Computed values

Formula  Symmetry  Theory  Nearest neighbours (Co–O) [Å]  Nearest neighbours (Sm–O) [Å]  Nearest neighbours (Ba–O) [Å]
orthorhombic CoSm2BaO5  Immm  r²SCAN+U  1.90  2.32  2.94